crystal, case, theory, remark, shortest bond length between an Cl atom of the adsorbate and an Hf atom of the surface [Å], "length of the shortest O-H···Cl H-bond, measured from the surface H atom to the acceptor [Å]", largest Si-Cl bond length change upon adsorption [Å]
Si(nPr)Cl3 adsorbed on amorphous HfO2 with 6.7 OH per nm², "coverage 0.84 per nm², intact", r²SCAN+rVV10, "one small patch, and a learned potential made the glass; at best metastable, as a reacted form is lower in r2SCAN+rVV10", 3.39, 2.52, 0.023